DFT results

Formula & Space group & Method & Shear modulus G [GPa] & Young modulus [GPa] & Transverse contraction ratio & Theoretical density [g/cc] & K [GPa] & Elastic anisotropy (universal index) \\
\hline
tetragonal Ir₅Rh₂Mn & I4/mmm, #139 & DFT-r2SCAN & 182 & 455 & 0.25 & 18.2 & 305 & 0.29 \\
tetragonal PtNi₂Cr & I4̄m2, #119 & DFT-r2SCAN & 105 & 267 & 0.28 & 12.3 & 199 & 0.71 \\